DFT results

compound  symmetry  case  theory  remark  result
Fe-Ni compound Fe₄Ni  R3̄m, No. 166  -  PBEsol+DMFT  -  largest long-lived d-shell local moment in the paramagnetic state 1.852 μ_B; max. instantaneous d moment 2.420 μ_B; quasiparticle mass enhancement factor m*/mb 3.900
Mg-Ru-Fe-Ga compound MgRu₄FeGa₂  P4/mmm, No. 123  neutral antisite magnesium on the gallium sublattice (8-fold site), 32 atoms per supercell  PBEsol+DMFT  not the ground state  largest long-lived d-shell local moment in the paramagnetic state 2.296 μ_B; max. instantaneous d moment 2.612 μ_B
Zr₃NbC₂N₂ (112̄0)  P6̄m2, No. 187  6.3 Å thick  PBEsol+DMFT  -  largest long-lived d-shell local moment in the paramagnetic state 0.160 μ_B; max. instantaneous d moment 1.663 μ_B; quasiparticle mass enhancement factor m*/mb 1.030
Rh2NiAl  Fm-3m  (110) surface, 8.3 Å film  PBEsol+DMFT  -  largest long-lived d-shell local moment in the paramagnetic state 0.684 μ_B; max. instantaneous d moment 1.181 μ_B; quasiparticle mass enhancement factor m*/mb 1.865
Ni-Cu compound Ni₅Cu₆  C2/m, No. 12  -  PBEsol+DMFT  -  largest long-lived d-shell local moment in the paramagnetic state 0.250 μ_B; max. instantaneous d moment 0.997 μ_B; quasiparticle mass enhancement factor m*/mb 1.893
hafnium cobalt selenide (Hf₆CoSe₂)  P31m, No. 157  -  PBEsol+DMFT  -  largest long-lived d-shell local moment in the paramagnetic state 0.083 μ_B; max. instantaneous d moment 1.442 μ_B
Ti-Nb-Co compound TiNb₃Co₈  P3m1, No. 156  -  PBEsol+DMFT  -  largest long-lived d-shell local moment in the paramagnetic state 0.386 μ_B; max. instantaneous d moment 1.769 μ_B
titanium telluride (Ti₂Te)  I4/mmm, No. 139  neutral missing titanium atom, 27 atoms per supercell  PBEsol+DMFT  -  largest long-lived d-shell local moment in the paramagnetic state 0.275 μ_B; max. instantaneous d moment 1.696 μ_B